Task: estimate the MACE-MPA-0 (machine-learned potential) result for Ga$_{2}$BN$_{3}$ [No. 44] (at 7.5 GPa) (remark: without LO-TO splitting).
Answer: highest phonon wavenumber at q = 0 (without LO–TO splitting) 883 cm-1

Q: What does SevenNet-0 (machine-learned potential) give for Ta$_{3}$V$_{7}$FeAl [No. 156]?
A: The min. optical phonon freq. at Γ (imag. as negative) is 73.58 cm-1.